{"formula": "hexagonal Ga2TeSe", "sg": "P63mc, #186", "case": "2D sheet, 2-layer slab", "xc": "PBE+D3(BJ)", "electron effective mass [m_e]": 0.14}
{"formula": "monoclinic Al6P2As3Sb", "sg": "Cm, #8", "xc": "SCAN", "remark": "doubtful", "electron effective mass [m_e]": 0.33}
{"formula": "trigonal barium metaniobate (BaNb2O6)", "sg": "P-31m, #162", "xc": "PBEsol", "electron effective mass [m_e]": 2.84}
{"formula": "rhombohedral Sc2AlInO6", "sg": "R3, #146", "xc": "PBE", "electron effective mass [m_e]": 0.51}
{"formula": "orthorhombic LuSc2TaO7", "sg": "C2221, #20", "xc": "WC", "remark": "doubtful", "electron effective mass [m_e]": 1.09}
{"formula": "WMoTe4", "sg": "Cm", "case": "sheet, 1 layer", "xc": "GLLB-SC", "electron effective mass [m_e]": 0.43}
{"formula": "Be6Te5Se", "sg": "Cm", "xc": "PBEsol", "electron effective mass [m_e]": 0.25}
{"formula": "rhombohedral yttrium orthoaluminate (YAlO3)", "sg": "R32, #155", "xc": "LDA", "electron effective mass [m_e]": 0.47}
{"formula": "cubic ZnCdIn4O8", "sg": "F-43m, #216", "xc": "PBEsol", "electron effective mass [m_e]": 0.15}
{"formula": "1T-tin disulfide", "case": "2D sheet, 2-layer slab", "xc": "LDA", "electron effective mass [m_e]": 0.38}
{"formula": "HfSSe", "sg": "P3m1", "case": "sheet, 3 layers", "xc": "PBE+D3(BJ)", "electron effective mass [m_e]": 0.39}
{"formula": "trigonal sodium tellurite (Na2TeO3)", "sg": "P-3, #147", "xc": "LDA", "electron effective mass [m_e]": 1.10}
{"formula": "trigonal Cs3RbIrCuC4", "sg": "P3m1, #156", "xc": "PBEsol", "electron effective mass [m_e]": 0.46}
{"formula": "rhombohedral Al3GaSbAs3", "sg": "R3m, #160", "xc": "r²SCAN", "electron effective mass [m_e]": 0.15}
{"formula": "monoclinic Zn6S2Se3Te", "sg": "Pm, #6", "xc": "r²SCAN", "electron effective mass [m_e]": 0.15}
{"formula": "orthorhombic Hf6ZrSnO16", "sg": "Amm2, #38", "xc": "LAK", "electron effective mass [m_e]": 1.09}
{"formula": "In2TeSe", "sg": "R3m", "xc": "r²SCAN+D3(BJ)", "electron effective mass [m_e]": 0.11}
{"formula": "monoclinic Ge4STe2Se", "sg": "Pm, #6", "xc": "LDA", "remark": "doubtful", "electron effective mass [m_e]": 0.21}
{"formula": "monoclinic Al6AsP3Sb2", "sg": "C2, #5", "xc": "PBEsol", "electron effective mass [m_e]": 0.32}
{"formula": "orthorhombic Ga2AlPAs2", "sg": "Imm2, #44", "xc": "PBEsol+D3", "remark": "doubtful", "electron effective mass [m_e]": 0.34}
{"formula": "Sr4Al6O13", "sg": "I-43m", "xc": "PBEsol", "electron effective mass [m_e]": 0.45}
{"formula": "3R-molybdenum diselenide", "expt.": "MoSe2 (P63/mmc): electron mass 0.8 m_e (monolayer)", "xc": "rVV10", "electron effective mass [m_e]": 0.65}
{"formula": "monoclinic KLiTaNbO6", "sg": "C2, #5", "xc": "PBEsol", "remark": "doubtful", "electron effective mass [m_e]": 3.02}
{"formula": "hexagonal KAlGeO4", "sg": "P63, #173", "xc": "PBE", "electron effective mass [m_e]": 0.46}